Task: estimate the PET-OMat-S (machine-learned potential) result for AgGa4InS4Se4 (P-42m).
Answer: elastic Debye temperature 207.6 K

Task: estimate the DFT (r2SCAN) result for ordered ZnPbSe0.5S1.5 (Pm).
Answer: formation energy -0.75 eV/atom

Q: What does DFT-LDA give for AgCuAl2 (I4/mmm) (on the lattice of AgCuZn2)?
A: The calculated band gap is 0.00 eV.

Task: estimate the SevenNet-l3i5 (machine-learned potential) result for ZrTiClF5 (I4mm) (remark: not the ground state; doubtful: the cell and its end members may not have kept one structure).
Answer: energy of mixing from ZrTiF6 and ZrTiCl6 in the Fm-3m structure 12.18 meV/atom